First-principles data

We ran ωB97X-D3(BJ) on gaseous RhCp(PMe3) (name: (cyclopentadienyl)(trimethylphosphine)rhodium) (remark: a ground state's spin is unsure) and found that its center-to-ligand d_min(Rh–C) is 2.264 Å, its largest Rh–C separation between centre and ligand is 2.322 Å, its Rh–P distance is 2.259 Å and its angle subtended at Rh by the cyclopentadienyl ring centre and the P atom is 137 deg.

When one Li atom on free-standing pristine graphene is calculated with rev-vdW-DF2 on r2SCAN+rVV10 geometries (remark: the same calculation in r2SCAN+rVV10 missed its lab check), the Eb at the lowest-energy site, relative to the free atom (positive = bound) is 1.31 eV and the ETS − E_free atom for penetration through the sheet is 6.21 eV.

We ran HSE06 on an O vacancy with 2 N in place of 2 O beside it near the interface of amorphous Al2O3 on amorphous InGaZnO4 (2.0 angstroms inside the Al2O3 (amorphous) from interface 1) (remark: one site in one model; a metastable level; the glass itself may hold the carrier; includes a wider rearrangement of the stack; this method missed its lab check) and found that its +3/+2 CTL referenced to the VBM of amorphous InGaZnO4 is 1.69 eV and its +2/+1 CTL referenced to the VBM of amorphous InGaZnO4 is 1.68 eV.

When NiSi (nickel monosilicide) [No. 62] (stoichiometric compound) is calculated with PBEsol + transition-state theory with r2SCAN vibrations (remark: the same calculation in r2SCAN missed its lab check on diffusion in compounds; a lower path may exist), the activation energy for net-transport (not tracer) diffusion of Si along the a axis at 300 °C is 3.18 eV, the log10 D_Si (cm²/s) at 100 °C, ∥ a, net transport, not tracer is -44.0, the log10 D_Si (cm²/s) at 300 °C, ∥ a, net transport, not tracer is -29.0 and the log10 D_Si (cm²/s) at 400 °C, ∥ a, net transport, not tracer is -24.9.

We ran optB88-vdW//r2SCAN+rVV10 on the reaction 2 C6H5S* → (C6H5S)2 at a full inhibitor layer of benzenethiol (bound by PhSH → C6H5S* + ½ H2; 5.4 per nm²) on clean Cu(111) (cell footprint 1.48 nm²) (remark: r2SCAN+rVV10 missed its lab check on layers' densities and losses; from a constrained structure, not a true saddle) and found that its reaction barrier is 1.56 eV.

When a Zn atom (neighbours O at 1.89, 1.96 and 1.99 Å; H at 1.76 Å; nearest metal Zn at 2.86 Å; 1.76 Å from the defect) at an O vacancy holding one H (charge +1; as H on metal; the missing O was bonded to 1 In and 2 Zn; nearest metals Zn at 1.9 Å, In at 2.0 Å, Zn at 2.0 Å, In at 3.2 Å and Zn at 3.3 Å) in amorphous In-Zn oxide (In:Zn = 1:2) is calculated with r²SCAN (remark: not checked against measurements; a learned potential made the glass; without the cell's charged background, about 0.2 eV higher per unit of positive charge; with the core hole its sign may differ), the initial-state Zn 1s core-level shift (CLS) from the mean Zn binding energy in the defect-free film is 0.65 eV and the change in the atom's initial-state Zn 1s binding energy on introducing the defect is 0.97 eV.

We ran r2SCAN+rVV10 on HCl on the fully Si–OH terminated 4H-SiC(0001) surface (associative (non-dissociative) adsorption at 1.02 nm⁻²) (remark: an idealized termination) and found that its shortest H-bond distance r(H···O), adsorbate Cl-H donor is 1.73 Å and its largest change in d(Cl–H) from the free to the adsorbed molecule is 0.035 Å.

We ran r²SCAN on V_Al at the fcc Al(331) surface (bulk-truncated surface, enlarged supercell with 135 sites) (remark: this method missed its lab check on pure metals' adatoms) and found that its migration energy barrier in the [-110] direction is 0.56 eV and its energy barrier to migration at right angles to [-110] is 1.14 eV.

We ran r2SCAN+rVV10 on single Au adatom on a free-standing pristine 1T-HfS2 monolayer (at the site where it adsorbs) (remark: the spin state depends on the k-mesh) and found that its Hirshfeld atomic spin moment, Au is 0.01 μ_B and its total spin magnetic moment is 1 μ_B.

When gaseous MoCl(OEt) (name: chloro(ethoxo)molybdenum) is calculated with ωB97M-V without VV10//ωB97X-D3(BJ) (remark: not checked against measurements), the isotropic static electronic polarizability is 13.5 Å³.

We ran transition-state theory on r2SCAN-D4//PBE0-D3(BJ) on the gas-phase reaction NiCl2 + SiH4 → NiHCl + SiH3Cl (remark: not checked against measurements; the saddle lies below the separated products; the program warned about an electronic state; oxidative addition wasn't searched) and found that its base-10 logarithm of the per-molecule reaction rate in s⁻¹ at 200 °C and p(co-reactant) = 100 Pa is -0.7, its base-10 logarithm of the per-molecule reaction rate in s⁻¹ at 300 °C and p(co-reactant) = 100 Pa is 0.2 and its base-10 logarithm of the per-molecule reaction rate in s⁻¹ at 400 °C and p(co-reactant) = 100 Pa is 0.9.

When the surface of amorphous InGaZnO4, initially clean, on which O atoms at an areal density of 1.7 nm⁻² have each been replaced with 2 Br (simulation cell with a 1.16 nm² cross-section parallel to the surface) is calculated with r2SCAN+rVV10 (remark: one patch of a glass that a learned potential made), the mean QTAIM (Bader) atomic charge of added Br bonded to 1 Ga is -0.51 e and the d(Br-Ga), mean for added Br bonded to 1 Ga is 2.269 Å.

We ran PBE0-D3(BJ) on gaseous [La(NHMe)3]2 and found that its magnitude of the dipole moment is 0.01 D, its HOMO level is -5.46 eV, its calculated E_LUMO − E_HOMO is 4.78 eV, its ZPE is 825.0 kJ/mol, its standard absolute molar entropy, 298 K is 770 J/(mol K) and its harmonic wavenumber of the strongest infrared band is 450 cm⁻¹.

When Ag5Sr [No. 191] is calculated with r2SCAN with spin–orbit coupling (remark: not checked against measurements), the square of the intraband plasma energy along the a axis is 29.7 eV² and the squared Drude plasma frequency (ħω_p)² along c is 66.0 eV².

When Zr on W's site in amorphous WN (mean over sites) is calculated with r²SCAN (remark: a learned potential made the glass), the Bader charge on the Zr atom is 1.98 e, the Zr Bader volume is 11.6 Å³, the magnetic moment of the zirconium atom, m(Zr) is 0.0 μ_B and the distance from Zr to its nearest neighbor is 2.14 Å.

When Ge on Al's site in alpha-Al2O3 [R-3c] (charge -1, no free-carrier scattering, 1e20 defects/cm³, averaged over directions) is calculated with r2SCAN + T-matrix and Boltzmann transport (remark: this method missed its lab check on dopants that give free carriers; the defect's scattering is probably a little low), the phononic thermal conductivity kph at 200 K is 46.3 W/(m K), the phononic thermal conductivity kph at 400 K is 21.3 W/(m K) and the phononic thermal conductivity kph at 600 K is 14.6 W/(m K).

We ran r²SCAN on W [Im-3m] (in biaxial tension in (110), equal strains in the plane, free along its normal) (remark: past the first instability in r2SCAN) and found that its through-thickness strain at 10% equibiaxial strain is -8.9 %, its through-thickness strain at 12% equibiaxial strain is -11.3 % and its through-thickness strain at 14% equibiaxial strain is -14.1 %.

When wurtzite GaN alloyed with Gd at 25% of the cation sites (no applied stress, one SQS realization with cell contents Ga36Gd12N48, uniformly poled (one domain)) is calculated with r²SCAN (remark: not checked against measurements), the piezoelectric coefficient e33 is 1.36 C/m², the piezoelectric coefficient e31 is -0.58 C/m², the piezoelectric coefficient e15 is -0.33 C/m² and the e31,f is -1.18 C/m².

When the reaction MoOF4(g) + 5/2 SiH(CH3)3(g) → Mo(s) + 2 SiF(CH3)3(g) + 1/2 SiF4(g) + CO(g) + 5/2 H2(g) + 1/2 CH4(g) is calculated with RPBE//rev-vdW-DF2 (remark: this method missed its lab check, putting depositions too far uphill), the electronic contribution to the reaction energy is -1.31 eV, the thermodynamic driving force as ΔG of reaction at 200 °C, each gas at 1 bar is -3.31 eV, the thermodynamic driving force as ΔG of reaction at 300 °C, each gas at 1 bar is -3.66 eV and the thermodynamic driving force as ΔG of reaction at 400 °C, each gas at 1 bar is -4.01 eV.

When one added water molecule (whole or as two hydroxyls) in amorphous In-Zn oxide (In:Zn = 1:1) (at a site beside a void where it rests at charge 0 as two hydroxyls, with O bonded to Zn at 1.98 Å, Zn at 2.08 Å, In at 2.32 Å, and O bonded to Zn at 2.03 Å, Zn at 2.03 Å, In at 2.24 Å) is calculated with HSE06 (remark: a learned potential made the glass; not checked against measurements, and a related check on crystals missed; one site in one model; includes a lasting rearrangement of the glass), the relative energy of the two-OH form (intact molecule taken as zero) is -1.60 eV.

When interstitial O in amorphous In-Zn oxide (In:Zn = 2:1) (at a site where it rests at charge 0 as a peroxide ion, with O bonded to In at 2.20 Å, In at 2.26 Å, and O bonded to In at 2.18 Å, In at 2.26 Å, In at 2.31 Å, Fermi level at the conduction band minimum, against ½O2) is calculated with HISS (remark: a learned potential made the glass; not checked against measurements, and a related check on crystals missed; a single hole may be bound too weakly; one site in one model), the defect formation energy E^f[X^q] for q = -1 is 0.13 eV.

We ran ωB97M-V//ωB97X-D3(BJ) on the gas-phase dissociative electron attachment e⁻ + cyclohexanone → C6H9O⁻ (SMILES O=C1[CH]CCCC1) + H (remark: not checked against measurements) and found that its reaction threshold energy from thermochemistry at 0 K is 2.37 eV.

We ran r²SCAN on Al on Si's site next to Mg on Si's site in α-quartz SiO2 [P3221] (charge -1, C1 symmetry, local vibrational mode: the only one, an asymmetric O-O-Si stretch, in a phonon gap) (remark: its lab check passed, but had no case like this; may lie within the host's longitudinal optical band) and found that its harmonic wavenumber ν̃ is 913 cm⁻¹ and its harmonic frequency ω with the defect oxygen atom labeled as ¹⁸O instead of ¹⁶O is 883 cm⁻¹.

When gaseous SiH3(OtBu) is calculated with PBE0-D3(BJ), the Si-L bond length (L bound through H) is 1.488 Å, the Si-L bond length (L bound through O) is 1.638 Å, the intrinsic atomic orbital partial charge on the central silicon is 0.89 e and the atoms-in-molecules (AIM) charge of the central Si atom is 2.87 e.